Calculated properties

α-cristobalite SiO2(101) with 4.9 single silanols per nm², band of the Si-O stretch of OH bonded to Si (mixed with the motion of the slab's own bonds; 3 modes per cell) at the reacting site after the step O-H* + SiMe3(NMe2) → O-SiMe3* + HNMe2, 1.6 nm² cell
functional: r2SCAN+rVV10
remark: such values missed their lab check in r2SCAN+rVV10; the product may have lower forms
lowest harmonic normal-mode frequency within the band: 949 1/cm
highest harmonic frequency in the band: 976 1/cm
harmonic frequency ω seen with the IR field perpendicular to the surface plane: 961 1/cm
harmonic frequency for in-plane polarization: 968 1/cm